reaction Si2H6* → 2 SiH3* on Si-terminated C54-TiSi2(111) precovered with 4.4 CH3CH(CH3)O per nm², 1.36 nm² cell | r²SCAN+rVV10//rev-vdW-DF2 (remark: the same calculation in rev-vdW-DF2 missed its lab check on clean surfaces' barriers; the layer has a lower arrangement that the search missed; the surface itself rearranges; counts from the reactant's rearranged layer; the top may be too high, as its layer is in a higher form than the reactant's; the search may have missed a lower arrangement of the layer; only an estimate, as no saddle converged) | Ea,app (from the gas-phase reactant): 0.97 eV